Ta2Cu2C in R-3m
functional: SevenNet-l3i5 (machine-learned potential)
volume: 13.9 Å³ per atom

Pt$_2$S$_2$SeTe in Cm, #8
functional: r2SCAN+rVV10
volume: 20.4 Å³ per atom